DFT results

MgTiSn(PO4)3 (R3c, #161) by r²SCAN+U -> hole effective mass along the c axis 40 m0
NbMn2B4 (Immm, #71) by r2SCAN -> shortest B–B bond length 1.79 Å, nearest-neighbour bond length d(Mn–B) 2.16 Å, nearest-neighbour bond length d(Nb–B) 2.38 Å